With r²SCAN, we obtain for a gallium atom occupying an indium lattice site (GaIn) in triclinic InCuBrI₃ (No. 1) (sublattice concentration 1/5) a unit cell dimension a of 6.199 Å, a unit cell dimension b of 6.342 Å, a c-axis length of 7.243 Å, a ⟨dNN⟩ (dopant site, 4-fold coordination) of 2.530 Å and a volume change per atom of -1.001 %.